Computed values

OFR2 gives tetragonal Ti-Mo-Co compound Ti$_{5}$MoCo$_{4}$ in P4/mmm (under biaxial strain of +0.75% in the (001) plane) a calculated band-gap energy of 0.0 eV.

DFT (r2SCAN) gives CGe13Si2 in P3m1 a volume of 21 Å³ per atom.

SevenNet-l3i5 (machine-learned potential) predicts that trigonal C$_{2}$Hf$_{3}$O$_{2}$Ti in P-3m1 (remark: without LO-TO splitting) has a highest phonon wavenumber at q = 0 (without LO–TO splitting) of 644 1/cm.

DFT (r2SCAN) predicts that orthorhombic Nb-Pt compound NbPt$_{3}$ in Pmmn has a N(E) within ~0.2 eV of E$_{F}$ of 0.560 states/eV per atom.